First-principles data

## rock-salt MgS, K at the Mg position
r2SCAN, against HSE06's band edges results
remark: with a trapped carrier that spread in a larger cell
acceptor transition level relative to the valence band maximum: 0.63 eV
trap depth of the deepest defect level, relative to the nearest band edge: 0.63 eV

## MnP-type PtSi(011) surface
r2SCAN results
remark: on (011), nearest to Si
r2SCAN H2S* dissociation barrier: 0.01 eV
H2S dissociation TS energy (r2SCAN): -0.363 eV

## Cd8Zn23CrTe32 (P-42m)
r2SCAN+rVV10 results
remark: the magnetic order is undecided
maximum local magnetic moment: 3.62 μB
net magnetization: 0.02 T
energy of the lowest non-ferromagnetic order relative to the ferromagnetic state: 0.0 meV per magnetic atom

## AlZr2Si2(301) surface (P4/mbm)
r2SCAN results
surface formation energy: 1.43 J/m2

## ZnRhTm (Pnma)
r2SCAN results
bulk modulus: 117 GPa

## Mg2Sn2TeO24S5 (P1)
r2SCANh results
ΔE_f: -1.64 eV/atom

## Sn3Zn2O8 (C2/m)
r2SCAN results
bulk modulus: 138 GPa

## Ga3Gd (P63/mmc)
r2SCAN results
elongation ratio of the Wulff shape: 1.08
flatness of the minimum-surface-energy crystal shape: 1
percentage area of the main crystallographic form in the equilibrium habit: 37 %
area-averaged γ of the equilibrium crystal shape (ECS): 1.081 J/m2
E_f of a 5 nm nanoparticle: -0.410 eV/atom
sphericity of the Wulff shape: 0.96

## Er3InS6 (Pnnm), (100) surface
r2SCAN results
remark: 4f levels left out
IP: 6.03 eV

## Zn2CdMgTe4 (I-42m)
r2SCAN results
high-frequency dielectric constant ε_∞ (r2SCAN): 6.92

## Sn2ZnCdCu4S8 (C2)
HSE06 results
calculated SOC-corrected band gap: 1.24 eV
crystal density: 4.61 g/cm³
energy above the lowest-energy combination of other phases: 3 meV per atom

## AlCu2La2(001) surface (Immm)
r2SCAN+rVV10 results
surface formation energy: 1.11 J/m2

## GaInAsP (R3m)
HSE06 with spin-orbit coupling results
calculated E_gap: 1.11 eV

## CdCa2SrO4(201) surface (Cmmm)
the study of adsorption in HSE06+D4 (starting from r2SCAN's structures) results
F* adsorption energy ΔE_ads (hybrid DFT, HSE06+D4): 0.907 eV

## AlGaZnO4 (Imma)
HSE06 results
remark: or more
minimum same-k energy spacing from the lowest conduction band to the next near the conduction band minimum in HSE06: 3 eV

## KLaAu2Sb2 (P-3m1)
r2SCAN results
mean atomic volume: 29.4 Å3/atom

## Hf14ZrVO32 (P1)
r2SCAN results
modulus of rigidity: 98 GPa
modulus of elasticity: 253 GPa

## Pt2Ca2Sb (Immm)
r2SCAN results
crystal density: 8.77 g/cm³
energy above the lowest-energy combination of other phases: 15 meV per atom
atomization energy per atom: 4.69 eV/atom
electronic DOS g(E_F): 0.16 per eV per atom

## Bi4RhGe5O18 (Pm)
r2SCAN results
calculated minimum direct energy gap: 0.96 eV

## Ga2TaHf3 (Fmm2)
r2SCAN results
net spin moment: 0.00 Bohr magnetons per atom

## Pb3SrS4 (R-3m)
HSE06+D3 results
ΔE_f: -1.06 eV/atom

## AuIrTe4 (P2/m)
r2SCANh results
calculated minimum direct energy gap: 0.92 eV
crystal density: 9.07 g/cm³
energy above the lowest-energy combination of other phases: -17 meV per atom

## Ag2HgSnTeSe3 (P1)
r2SCAN results
crystal density: 6.31 g/cm³
energy above the lowest-energy combination of other phases: 7 meV per atom
atomization energy per atom: 2.68 eV/atom

## cubic WNaO3, neutral O vacancy defect
r2SCAN results
vacancy-induced change in total magnetic moment: 0.00 μB

## TaSc7B16 (P6/mmm)
r2SCAN results
ΔE_f: -0.93 eV/atom

## CdAgZr (P63/mmc)
r2SCAN results
modulus of rigidity: 38 GPa
modulus of elasticity: 102 GPa

## Sb2TeSe2 (R3m)
rev-vdW-DF2 results
net spin moment: 0.00 Bohr magnetons per atom

## 2H-WS2 (P63/mmc), Hf at the W position
r2SCAN+rVV10, against HSE06's band edges results
acceptor transition level relative to the valence band maximum: 0.34 eV
trap depth of the deepest defect level, relative to the nearest band edge: 0.76 eV

## Sc15ZrMo8O48 (P1)
HSE06 results
calculated E_gap: 1.35 eV

## MnLi2SiS4 (I-4)
r2SCAN results
net spin moment: 0.00 Bohr magnetons per atom

## K2MgGeTe4 (I-42m)
vdW-DF-cx results
net spin moment: 0.00 Bohr magnetons per atom

## FeNi2O4 (Fd-3m)
r2SCAN results
modulus of rigidity: 59 GPa
modulus of elasticity: 163 GPa